Computed values

Formula, Space group, Method, Result
Zr3Ta3FeGa2, P-62m, r²SCAN, Zr 4d electron count per atom (filled states) 3.1; occupied Zr 4d band centre relative to EF -1.65 eV; Ta 5d electron count per atom (filled states) 3.9; occupied Ta 5d band centre relative to EF -1.88 eV; Fe 3d electron count per atom (filled states) 6.9; occupied Fe 3d band centre relative to EF -2.24 eV
Rh12Ba2Si7, "P-6, hexagonal", r²SCAN, Ba 5p electron count per atom (filled states) 5.9; occupied Ba 5p band centre relative to EF -12.79 eV; Rh 4d electron count per atom (filled states) 8.4; occupied Rh 4d band centre relative to EF -2.76 eV; Si 3p electron count per atom (filled states) 2.7; occupied Si 3p band centre relative to EF -4.02 eV
Ni16Mg6As7, "Fm-3m, cubic", r²SCAN, Ni 3d electron count per atom (filled states) 9.0; occupied Ni 3d band centre relative to EF -2.13 eV; As 4s electron count per atom (filled states) 1.6; occupied As 4s band centre relative to EF -12.99 eV; As 4p electron count per atom (filled states) 4.1; occupied As 4p band centre relative to EF -5.56 eV
Ti2MnGeO6, "R3, rhombohedral", r2SCAN+U, Mn 3d electron count per atom (filled states) 5.1; barycentre of the filled part of the Mn 3d band referenced to the valence band edge Ev -3.62 eV; Ti 3d electron count per atom (filled states) 1.9; barycentre of the filled part of the Ti 3d band referenced to the valence band edge Ev -4.85 eV; Ge 4s electron count per atom (filled states) 1.6; barycentre of the filled part of the Ge 4s band referenced to the valence band edge Ev -5.27 eV